DFT results

An isolated sheet of plumbous chloride (uniaxial ε = +1% along the shortest lattice translation) was studied in DFT-PBE, where its strain-induced change in total energy equals 0.284 meV per atom and its in-plane uniaxial stress (+ tensile, − compressive) equals 0.165 N/m.